DFT results

We ran DFT-HSE06 on BaLu2Se3 [No. 164] and found that its formation energy is -1.91 eV/atom.

We ran DFT (LDA) on MnPt2Ga [No. 225] and found that its formation energy is -0.33 eV/atom.

When Ti4WCo3 [No. 123] is calculated with rVV10, the formation energy is -0.29 eV/atom.

When Ba2ZnO3 [Immm] is calculated with r2SCAN+D3(BJ), the formation energy is -2.16 eV/atom.

When MgTlAlSeTe3 [P1] is calculated with DFT-HSE06, the formation energy is -0.62 eV/atom.

We ran DFT-HSE06 on lanthanum nickel carbide [No. 38] (remark: doubtful: it includes the strain energy of another functional's geometry) and found that its formation energy is -0.34 eV/atom.

We ran r2SCAN+D4 on Li4CuBr5 [R3m] and found that its formation energy is -1.59 eV/atom.

When ZrPd2Sn [No. 194] is calculated with DFT-HSE06, the formation energy is -0.87 eV/atom.

We ran DFT-HSE06 on NiAgO2 [No. 10] and found that its formation energy is -0.59 eV/atom.

When CaLaAu2 [No. 225] is calculated with WC, the formation energy is -0.82 eV/atom.

When TaNb2Si2C5 [P3m1] is calculated with DFT (LDA) (remark: doubtful: it includes the strain energy of another functional's geometry), the formation energy is 0.06 eV/atom.

We ran PBEsol+D3(BJ) on PbSi2CGe2 [No. 156] and found that its formation energy is 0.42 eV/atom.

When Hg2Zn3S3Te2 [No. 160] is calculated with DFT-PBEsol, the formation energy is -0.38 eV/atom.

When Fr2MoAgI6 [No. 225] is calculated with DFT-PBEsol, the formation energy is -0.86 eV/atom.

We ran DFT-HSE06 on Rb2ZrBr6 [No. 225] and found that its formation energy is -1.85 eV/atom.

We ran MS2 on Zr2SiGeO8 [No. 82] (remark: doubtful: it includes the strain energy of another functional's geometry) and found that its formation energy is -2.88 eV/atom.